compound & space group & system & method & remark & result \\
\hline
cleavage of the Ge–Si bond by aqueous HF$_2$⁻ in the Ge(SiH$_3$)(OH)$_2$-SiH$_3$ cluster model of SiGe & - & 1 further explicit water, etchant at 1 mol/L, associative path & ωB97M-V/SMD//B3LYP-D4 & this method missed its lab check; with so few waters the separated reactants lie too high, so the etchant seems too reactive & ΔG(separated reactants → reactant complex) at 25 °C 14.0 kJ/mol; Gibbs free energy change at 25 °C from the separated reactants to transition state 1 (Ge-F bond-forming step) 49.8 kJ/mol; G$_{rel}$ of the 1st intermediate (adduct, T = 25 °C, referenced to separated reactants) 33.8 kJ/mol; G$_{rel}$ of intermediate 2 after bond scission and attachment of a new group to the center (25 °C, reference: separated reactants) 118.7 kJ/mol; Gibbs free energy of TS3 (3 H transfers) relative to the separated reactants at 25 °C 127.9 kJ/mol; ΔG(separated reactants → product complex) at 25 °C -37.7 kJ/mol \\
gas-phase dissociative electron attachment e⁻ + Ti(NMe2)3 → Ti(NMe2)2 + NMe2⁻ & - & - & r²SCAN-D4//ωB97X-D3(BJ) & not checked against measurements & reaction threshold energy from thermochemistry at 0 K 3.01 eV \\
F on O's site in amorphous In-Ga oxide (In:Ga = 1:1) & - & at an O site originally bonded to Ga at 1.85 Å, Ga at 1.88 Å, Ga at 2.04 Å & HSE06 (relaxed in HSE06) & a learned potential made the glass; not checked against measurements; one site in one model; includes a lasting rearrangement of the glass & energy change on filling the oxygen vacancy from ½F$_2$ (charge 0 before and +1 after, Fermi level at the conduction band edge, negative if favourable) -4.70 eV; energy change on filling the oxygen vacancy from ½F$_2$ (charge +2 before and +1 after, Fermi level at the conduction band edge, negative if favourable) -4.53 eV \\
amorphous SiO2 & - & reaction Si-O + H2S → Si-SH + H-O of one molecule with one Si-O bond, at one 1.62 Å bond picked as typical, with the attacked Si bonded to 4 O, and the leaving O to 2 Si at an angle of 128° to the bond & r²SCAN on r²SCAN+rVV10 geometries & not checked against measurements; a learned potential made the glass & insertion energy of the intact molecule from the gas phase to a site beside the bond in the empty glass 0.83 eV \\
gaseous OsH3 & - & name: osmium trihydride & ωB97M-V//ωB97X-D3(BJ) & - & cation energy change on optimisation from the neutral molecule's geometry -0.28 eV \\
CF$_2$C(O)O/Ir(111) adsorption system & - & - & RPBE//rev-vdW-DF2 & the same calculation in rev-vdW-DF2 missed its lab check & formation energy with H$_2$O(g), CH$_4$(g), HF(g) and H$_2$(g) as reference species 5.70 eV \\
reaction Mo(PhEt)2(g) + 16 H2O(g) → Mo(s) + 16 CO(g) + 26 H2(g) & - & PhEt: ethylbenzene & CCSD(T) with measured sublimation enthalpies & - & reaction enthalpy ΔH at T = 298 K 19.57 eV \\
polar Pca2₁ phase of Hf$_{0.5}$Zr$_{0.5}$O$_2$ with 6.25 cat.% Pb and compensating vacancies on 3.12% of O sites & - & σ = 0, single SQS configuration, Hf$_{15}$Zr$_{15}$Pb$_2$O$_{62}$ & r²SCAN+rVV10 & - & average Born effective charge of Pb 3.37 e; average Born effective charge of Hf 5.25 e; average Born effective charge of Zr 5.33 e; average Born effective charge of O -2.67 e \\
S adsorbed on clean Ni(111), coverage 1.6 nm⁻² & - & 0.62 nm^2 surface supercell & r²SCAN+rVV10 & its electronic state is in doubt & avg. Bader charge of S(ads) (fcc hollow, bound to 3 Ni) -0.53 e; mean sulfur–nickel bond length for added sulfur bound to 3 nickel atoms in a face-centered cubic hollow site 2.143 Å \\
amorphous In-Ga-Zn-O (In:Ga:Zn = 1:1:2) & - & O atom (bonded to 1 Ga and 2 Zn; to 1 In, 1 Ga and 2 Zn without the defect; 2.45 Å from the defect) at an O vacancy (charge +2; the missing O was bonded to 1 In, 1 Ga and 2 Zn; nearest metals Zn at 2.4 Å, Zn at 2.4 Å, Ga at 2.6 Å, Zn at 3.3 Å and Ga at 3.4 Å) & HSE06 on r²SCAN geometries & such values missed their lab check; a learned potential made the glass; includes a lasting rearrangement of the glass & C_Q (e²qQ/h) of ¹⁷O 4.63 MHz \\
gaseous AlMe2(OPh) & - & name: dimethyl(phenoxo)aluminium & binary-encounter-Bethe (BEB) theory on Hartree-Fock orbitals with an ωB97M-V threshold & not checked against measurements & electron-impact TICS at 10 eV 0.526 Å²; electron-impact TICS at 12 eV 1.41 Å²; electron-impact TICS at 15 eV 3.32 Å²; electron-impact TICS at 20 eV 8.07 Å²; electron-impact TICS at 30 eV 15.1 Å²; electron-impact TICS at 50 eV 21.0 Å² \\
the gas-phase dissociative electron attachment e⁻ + Ru(C4H6)(CO) → Ru(C4H6)⁻ + CO & - & ligand: butadiene & CCSD(T)//ωB97X-D3(BJ) & not checked against measurements; some of this molecule's thresholds have a large triples correction & reaction threshold energy from thermochemistry at 0 K 1.76 eV \\
NiSi2 & - & A step (close-packed, with a square microfacet) on the (111) surface, fluorite structure, unreconstructed, terrace ending in a whole Si-Ni-Si layer, one layer high, from the vicinal (335) surface with terraces 12.1 Å wide, third lowest-energy edge termination in PBEsol at midway chemical potentials, whose least coordinated atom is Ni with 4 neighbours, with 1 fewer Si atom per period than the crystal and its terraces would have & RPBE on rescaled PBEsol geometries & the same calculation in r2SCAN+rVV10 missed its lab check & step formation energy per period at chemical potentials midway between the elemental limits 706 meV; step formation energy β per unit length (chemical potentials halfway between the elemental limits) 182.4 meV/Å; E$_{step}$ per period (Ni-rich, μ_Ni = μ of pure Ni) 472 meV; E$_{step}$ per period (Si-rich, μ_Si = μ of pure Si) 940 meV \\
polar orthorhombic (Pca21) HfO2 & - & (011) film at 0% biaxial strain, uniform polarization reversal through the tetragonal structure & HSE06 on r²SCAN+rVV10 geometries & not checked against measurements & ferroelectric switching barrier 81.6 meV per formula unit \\
formation of Mo(NH)* and N(CH$_3$)$_2$* from Mo(N(CH$_3$)$_2$)(NH)* on the Mo/N-terminated (001) facet of β-phase Mo$_2$N & - & - & harmonic transition-state theory on optB88-vdW//rev-vdW-DF2 & the same calculation in rev-vdW-DF2 missed its lab check on barriers & base-10 logarithm of the forward reaction rate constant in s⁻¹ at 200 °C -4.7; base-10 logarithm of the forward reaction rate constant in s⁻¹ at 300 °C -1.7; base-10 logarithm of the forward reaction rate constant in s⁻¹ at 400 °C 0.5 \\
borophosphosilicate glass with a 3:2:14 molar ratio of boron to phosphorus to silicon (model composition Si$_{28}$B$_6$P$_4$O$_{75}$) & - & one HCl molecule, solute at rest in its lowest-energy site in one amorphous cell, centred 2.9 Å from the nearest atom of the solute-free host, minimum solute–host separation r(H–O) = 1.61 Å & r²SCAN+rVV10 & the glass is a bond-switching model; for the intact gas, which may also react with the glass & highest harmonic vibrational wavenumber of the guest in the rigid glass 2160 cm⁻¹; 2nd largest harmonic wavenumber of the guest species with the host immobilized 720 cm⁻¹; harmonic vibrational frequency of the guest's 3rd highest mode with the glass atoms frozen 620 cm⁻¹; 4th highest harmonic frequency of the guest (host atoms fixed) 150 cm⁻¹; 5th highest harmonic frequency of the guest (host atoms fixed) 90 cm⁻¹; 6th highest harmonic frequency of the guest (host atoms fixed) 80 cm⁻¹ \\
[Ti(OH)$_4$(H$_2$O)$_2$](aq) + H$_3$PO$_4$(aq) = [TiO(HPO$_4$)(H$_2$O)$_4$](aq) + H$_2$O & - & ligand, in any protonation state: phosphate & DLPNO-CCSD(T)/CBS//B3LYP-D4 plus ωB97M-V/SMD solvation with no outer waters & not checked against measurements, and ωB97M-V/SMD's mean absolute error on binding constants is 8.1 log units & base-10 logarithm of the equilibrium constant at 25 °C 14.4 \\
splitting of CHCHCHCHC* into CHCHCHC* + CH* on the mixed nitrogen/titanium-terminated TiN(100) surface & - & - & rev-vdW-DF2 & - & length of the breaking C-C bond at the TS 2.19 Å; absolute value of the transition-state imaginary frequency, frozen slab 105 cm⁻¹; net QTAIM charge on the adsorbate in the transition state -0.64 e; ZPE correction to the forward barrier -0.06 eV \\
single Co adatom on the Ta_0.75In_0.25 top layer of Ta(110) & - & - & PBEsol & the same calculation in r2SCAN+rVV10 missed its lab check on metal adatoms; functionals disagree on its spin; the added element's arrangement is assumed & adatom adsorption energy, E$_{ads}$ = E(slab+atom) − E(slab) − E(atom) -5.323 eV \\
(10$\bar{1}$1)[1$\bar{2}$10] symmetric tilt grain boundary in hcp Zr & - & - & r²SCAN & not checked against measurements; r2SCAN puts another bulk phase lower & work of separation relative to the crystal's relaxed free surfaces 3.30 J/m2 \\
cleavage of the HfF$_2$–F bond in gas-phase HfF$_3$ & - & - & ωB97M-V//ωB97X-D3(BJ) & not checked against measurements; the spin-orbit correction may lower a closed shell slightly too much & bond dissociation energy at 0 K 6.57 eV \\
bare NiAl(110) & - & surface Ni atom (bonded to 6 Al and 4 Ni, and to C of the adsorbate; level with the adsorbate-free surface's top heavy atom; one of 2 alike) beside intact adsorbed Mo(CO)6, coverage 1.08 per nm² & r²SCAN ΔSCF on r²SCAN+rVV10 geometries & its lab check passed, but had no case like this; at best metastable, as a reacted form is lower & Ni 2p3/2 core-level binding energy relative to E$_F$ (calibrated against one experimental peak) 853.61 eV; Ni 2p3/2 binding energy shift relative to the substrate peak 0.73 eV; initial-state component of the Ni 2p3/2 binding energy shift with respect to the substrate line 0.72 eV; final-state component of the Ni 2p3/2 CLS (referenced to the substrate line) 0.01 eV \\
Sc3TlB & Pm-3m & r2SCAN structure & LAK & - & ⟨v$_F$⟩ 3.24 ×10⁵ m/s \\
gaseous GeH3(SiH3) & - & name: (silyl)germane & ωB97M-V//ωB97X-D3(BJ) & not checked against measurements & adiabatic ionization potential 9.42 eV \\
an SnS-type monolayer of SnS & - & at +4% strain along the armchair axis with the other axis held, uniform polarization reversal at fixed lattice & PBEsol & not checked against measurements & E$_{barrier}$ (polarization switching) 29.89 meV per 4-atom cell \\
polar Pca2₁ phase of HfO$_2$ with 6.25 cat.% Al and compensating vacancies on 1.56% of O sites & - & (001)-oriented film at -2% epitaxial strain, biaxial, one Hf$_{30}$Al$_2$O$_{63}$ special quasirandom structure, uniform switching through the t-phase & r²SCAN+rVV10 & - & mean anion travel with respect to the cation sublattice 0.518 Å; effective anion charge averaged over the switching path -2.03 e \\
GaAs(110), with one OH on each top Ga and one H on each top As & - & etch step *Ga + *OH + HI(g) → *Ga-I + H2O(g) (HI turning OH into H2O), 1.35 nm^2 surface supercell & r²SCAN+rVV10 & the surface is metastable, as it has a lower form & change in zero-point energy from the separated reactants to the separated products 0.10 eV \\
O vacancy near the interface of HfO2/SiO2 on Si(001) (model 2) & - & 0.8 Å into the amorphous SiO2 from interface 1, the upper (001) face of Si against SiO2, total charge 0, reaction: Si-Si + H2O → Si-OH + H-Si & RPBE + transition-state theory with a kT/h prefactor & one path at one site in one model; not checked against measurements & base-10 logarithm of the zero-point-corrected forward rate in s⁻¹ at 125 °C -2.1; base-10 logarithm of the zero-point-corrected forward rate in s⁻¹ at 400 °C 4.3; log10 of the ZPE-corrected reverse rate constant in s⁻¹ at 125 °C -20.4; log10 of the ZPE-corrected reverse rate constant in s⁻¹ at 400 °C -6.6 \\
aqueous [Fe(OH)(H2O)5]⁺ & - & octahedral, quintet & ωB97M-V/SMD//B3LYP-D4 with no outer waters & - & WBI(Fe–OH) 0.38; minimum Fe–water Wiberg bond order 0.12; maximum Fe–OH₂ Wiberg bond index 0.14 \\
cubic boron arsenide & - & aluminum at an interstitial site, in the q = +1 charge state & PBEsol & rough, as its electronic state depends on the k-points & radial distance R of the 4 nearest B atoms from Al 2.11 Å; radial distance R of the 6 nearest As atoms from Al 2.53 Å \\
gas-phase ligand exchange Nb((CH3)3CN)(N(CH3)2)3 + BH3 → NbH((CH3)3CN)(N(CH3)2)2 + BH2N(CH3)2 & - & - & PW6B95-D3(BJ)//ωB97X-D3(BJ) & not checked against measurements & reaction enthalpy ΔH$_r$ (298 K) -82.1 kJ/mol \\
SiIOH* → OH* + SiI* on Ru/Si-terminated RuSi(110) with the CsCl structure & - & - & harmonic transition-state theory on rev-vdW-DF2 & this method missed its lab check on barriers; the saddle has no imaginary mode on a rigid slab & base-10 logarithm of the forward reaction rate constant in s⁻¹ at 200 °C 1.9; base-10 logarithm of the forward reaction rate constant in s⁻¹ at 300 °C 3.6; base-10 logarithm of the forward reaction rate constant in s⁻¹ at 400 °C 4.9; base-10 logarithm of the per-site reverse rate constant in s⁻¹ at 300 °C and unit coverages 9.9 \\